DFT results

r²SCAN+rVV10 run on TaNi4Al5 [P4/mmm], (101) surface, 11.2 Å film (remark: doubtful: it includes the strain energy of another functional's geometry) finished: surface energy γ = 2.68 J/m²
BEEF-vdW run on Ga3AlAs2Sb2 [Cm], (010) surface, 10.5 Å film (remark: doubtful: it includes the strain energy of another functional's geometry) finished: surface energy γ = 0.51 J/m²
MACE-MPA-0+D3(BJ) (machine-learned potential) run on germanium dioxide (010) surface [#9], 4.5-Å-thick slab finished: surface energy γ = 0.49 J/m²
HSE06 hybrid DFT run on Sn2MnTe4 [C2/m], (100) surface, 20.3 Å film (remark: doubtful: it includes the strain energy of another functional's geometry) finished: surface energy γ = 0.27 J/m²
HISS run on MgSnCoF6 [P312], (11-20) surface, 8.0 Å film (remark: doubtful: it includes the strain energy of another functional's geometry) finished: surface energy γ = 0.37 J/m²
AM05 run on AsCrRh (10-10) surface [#189], 11.1-Å-thick slab (remark: not the ground state; doubtful: it includes the strain energy of another functional's geometry) finished: surface energy γ = 1.64 J/m²
r2SCAN meta-GGA run on Al3Si2Y2 (001) surface [#12], 19.3-Å-thick slab finished: surface energy γ = 1.25 J/m²
DFT-LDA run on AsCuGeS (11-20) surface [#160], 5.7-Å-thick slab (remark: doubtful: it includes the strain energy of another functional's geometry) finished: surface energy γ = 0.81 J/m²
vdW-DF-cx run on Au3Cu [Pmmm], (110) surface, 6.1 Å film (remark: doubtful: it includes the strain energy of another functional's geometry) finished: surface energy γ = 1.64 J/m²
r²SCAN+SOC run on MgPd2 (001) surface [#62], 16.2-Å-thick slab finished: surface energy γ = 1.51 J/m²
HSE06 hybrid DFT run on CuH2K (110) surface [#12], 8.3-Å-thick slab (remark: doubtful: it includes the strain energy of another functional's geometry) finished: surface energy γ = 0.34 J/m²
HISS run on Cd2HgSSe2 (11-20) surface [#156], 8.5-Å-thick slab (remark: doubtful: it includes the strain energy of another functional's geometry) finished: surface energy γ = 0.31 J/m²
vdW-DF3-opt2 run on AuIn4Pd (101) surface [#123], 14.9-Å-thick slab (remark: doubtful: it includes the strain energy of another functional's geometry) finished: surface energy γ = 0.77 J/m²
HSE06 hybrid DFT run on CaMg3Zn [P21/m], (001) surface, 7.8 Å film (remark: doubtful: it includes the strain energy of another functional's geometry) finished: surface energy γ = 0.66 J/m²
DFT (PBEsol) run on Co2FeNi2Pt3 (110) surface [#99], 5.7-Å-thick slab finished: surface energy γ = 2.53 J/m²
r²SCAN+SOC run on Ag6Al (0001) surface [#148], 4.7-Å-thick slab (remark: doubtful: it includes the strain energy of another functional's geometry) finished: surface energy γ = 0.90 J/m²
MACE-MPA-0 (machine-learned potential) run on Fe3Pd2Rh (100) surface [#65], 5.7-Å-thick slab finished: surface energy γ = 1.76 J/m²
PET-OMat-S (machine-learned potential) run on HfNiPd (110) surface [#107], 4.6-Å-thick slab finished: surface energy γ = 1.49 J/m²
HSE06 hybrid DFT run on ordered Hg0.5Zn0.5Te (010) surface [#33], 8.9-Å-thick slab finished: surface energy γ = 0.15 J/m²
HSE12 run on La2Ni2Sn [P4/mbm], (100) surface, 7.5 Å film (remark: doubtful: it includes the strain energy of another functional's geometry) finished: surface energy γ = 1.13 J/m²
HISS run on CoRh4 (110) surface [#87], 4.2-Å-thick slab (remark: doubtful: it includes the strain energy of another functional's geometry) finished: surface energy γ = 1.95 J/m²
PET-OMAD-S (machine-learned potential) run on C2InSnY4 (11-20) surface [#187], 7.1-Å-thick slab finished: surface energy γ = 0.93 J/m²
DFT-LDA run on Pd5V (100) surface [#65], 3.8-Å-thick slab (remark: doubtful: it includes the strain energy of another functional's geometry) finished: surface energy γ = 2.26 J/m²
SevenNet-0 (machine-learned potential) run on LiBaBi [P63/mmc], (11-20) surface, 12.4 Å film finished: surface energy γ = 0.49 J/m²
r2SCAN meta-GGA run on Ag2InGaSe2Te2 [C2], (100) surface, 6.2 Å film (remark: doubtful: the cells may differ in a second way, such as a distortion that only some of them made, so their differences needn't come from the stated change) finished: surface energy γ = 0.50 J/m²
r2SCAN meta-GGA run on Sc2Te3 [R-3], (11-20) surface, 3.5 Å film finished: surface energy γ = 0.63 J/m²
PBEsol+D3 run on BaCaInZn (110) surface [#216], 13.9-Å-thick slab (remark: doubtful: it includes the strain energy of another functional's geometry) finished: surface energy γ = 0.74 J/m²
PET-OMat-S (machine-learned potential) run on CoIr8Rh2 (001) surface [#12], 11.6-Å-thick slab finished: surface energy γ = 2.77 J/m²
r2SCAN meta-GGA run on Cr2Si2Yb (100) surface [#139], 3.7-Å-thick slab (remark: doubtful) finished: surface energy γ = 1.40 J/m²
PET-MAD-S 1.6+D3(BJ) (machine-learned potential) run on FSe2SrY (100) surface [#129], 10.1-Å-thick slab finished: surface energy γ = 0.95 J/m²
DFT (PBEsol) run on As2Ga3P (110) surface [#20], 10.6-Å-thick slab finished: surface energy γ = 1.04 J/m²
vdW-DF-C09 run on MnZr4 (100) surface [#87], 11.7-Å-thick slab (remark: doubtful: it includes the strain energy of another functional's geometry) finished: surface energy γ = 2.30 J/m²